DFT results

formula & space group & system & functional & formation energy [eV] \\
\hline
ordered In₀.₇₅Al₀.₂₅Sb & Amm2 & point defect V_Sb[0] (next to 2 Al and 2 In), vs. pure elements, 32 atoms/cell & DFT-r2SCAN & 3.05 \\